[rev-vdW-DF2] C6H6(ads) on Si-terminated MoSi2(112), tetragonal phase (remark: this method missed its lab check on binding energies): harmonic Gibbs free energy of adsorption at 10 Pa and 200 °C = 0.42 eV, harmonic Gibbs free energy of adsorption at 10 Pa and 300 °C = 0.68 eV, harmonic Gibbs free energy of adsorption at 10 Pa and 400 °C = 0.94 eV